Task: estimate the r²SCAN result for tetragonal Co4Fe3Ni (P-4m2).
Answer: net magnetic moment μ 2.03 μB/atom